Tl2MnCl2Br4(101) surface (#139) (thickness t = 17.1 Å) was studied in hybrid DFT (HSE06), where its magnetic moment per atom equals 0.33 μB per atom.
ordered In0.75Ga0.25As0.5Sb0.375P0.125 (#42) was studied in DFT (PBEsol), where its calculated band-gap energy equals 0.00 eV.
V5Pd(100) surface (#12) (thickness t = 8.9 Å) was studied in SevenNet-l3i5 (machine-learned potential), where its γ_surf equals 2.90 J m-2.
Pt2PdGe4(11-20) surface (#166) (thickness t = 7.9 Å) was studied in DFT (PBEsol), where its work function Φ equals 4.73 eV.
Within DFT (r2SCAN), Ta8NiPt3 (#89) is found to have a speed of sound (shear waves, polycrystal) of 2.534 km s⁻¹ and a Debye temperature ΘD from the average sound velocity of 327.6 K.
Pt substituting for Co in SrCo2Al9 (P6/mmm) (1 in 4) was studied in optB88-vdW, where its N(E) within ~0.4 eV of EF equals 0.220 states/eV per atom.
Sc3RuPt2(10-10) surface (#164) (thickness t = 3.9 Å) was studied in DFT (r2SCAN), where its work function Φ equals 3.62 eV.
Te substituting for S (site 6 of 7) in Ag4CdGe2S7 (Cc) (1 in 14) was studied in hybrid DFT (HSE06), where its calculated largest gap near EF equals 1.766 eV and its calculated E_LUMO − E_HOMO equals 1.766 eV.
Within DFT (r2SCAN), a W_Pd center in Pd2B (#58) (1 out of 16) is found to have a N(E) within ~0.4 eV of EF of 0.324 states/eV per atom.
A neutral V_Ba center in BaPtIrGe2 (#119) (25 atoms/cell) was studied in DFT (r2SCAN), where its N(E) within ~0.4 eV of EF equals 0.300 states/eV per atom.
Within MACE-MPA-0 (machine-learned potential), Ge2SbTe3 (#11) (remark: doubtful: it includes the strain energy of another functional's geometry) is found to have a heat of formation of -0.02 eV per atom.
Within DFT (r2SCAN), Ca4LaY3Te7S (C2/m) (middle pair) is found to have a N(E) within ~0.4 eV of EF of 0.436 states/eV per atom and an energy change ΔE on forming the pair from isolated defects of 0.223 eV.
Within TM, Ti5CN4 (#139) is found to have a N(E) within ~0.2 eV of EF of 0.383 states/eV per atom.
Within DFT (r2SCAN), BaPdNiGa(11-20) surface (#160) (thickness t = 6.4 Å) is found to have a γ_surf of 0.93 J m-2.
Zr8Cu(001) surface (#139) (thickness t = 8.4 Å) was studied in DFT (PBEsol), where its N(E) within ~0.2 eV of EF equals 1.175 states/eV per atom.
Within DFT (PBEsol), C substituting for N (next to 2 Nb, 1 Ti and 3 W) in TiNbW2N4 (Amm2) (1 in 12) is found to have a N(E) within ~0.4 eV of EF of 0.190 states/eV per atom.
Ag3Cu2 (#123) was studied in DFT (r2SCAN), where its cell length a equals 2.851 angstrom and its unit-cell parameter c equals 18.40 angstrom.
A neutral V_O center (site 3 of 8) in ordered Mg0.375Zn0.625O (#160) (48 atoms/cell) was studied in hybrid DFT (HSE06), where its calculated largest gap near EF equals 0.969 eV and its calculated E_LUMO − E_HOMO equals 0.895 eV.
CoPt2Ni(110) surface (#123) (thickness t = 3.8 Å) was studied in rVV10+SOC, where its magnetic moment per atom equals 0.86 μB per atom.
Within hybrid DFT (HSE06), the (110) surface of RuPtNi2Al4 (P4mm) (10.6 Å film) (remark: doubtful: it includes the strain energy of another functional's geometry) is found to have a γ_surf of 1.75 J m-2.
Nb5Mn4Ru(110) surface (#123) (thickness t = 8.6 Å) was studied in hybrid DFT (HSE06) (remark: doubtful: the cells may be in different spin or electronic states, so their differences needn't come from the stated change), where its work function Φ equals 4.64 eV.
Within HSEsol, ordered Ba0.5Ca0.5F(10-10) surface (#166) (thickness t = 3.8 Å) is found to have a calculated band-gap energy of 0.00 eV.
A Sn_In center in Mg2CuInSe4 (#8) (1 out of 6) was studied in DFT (r2SCAN), where its cell length a equals 15.28 angstrom, its lattice constant b equals 4.197 angstrom, its unit-cell parameter c equals 7.243 angstrom, its average nearest-neighbor distance at the 4-coordinate dopant site equals 2.735 angstrom and its relative change in volume per atom equals 0.551 %.
Within optB88-vdW, AuCu2Sn4(0001) surface (#166) (thickness t = 8.9 Å) (remark: doubtful: it includes the strain energy of another functional's geometry) is found to have a γ_surf of 0.75 J m-2.